DFT results

Within ωB97X-D3(BJ), gaseous P(NH2)(OtBu)2⁻ (doublet, in loosely held pieces, anion of: aminobis(tert-butoxy)phosphine) (remark: the ion is at best metastable) is found to have a P–N interatomic distance of 1.771 Å and a shortest P–O distance of 1.518 Å.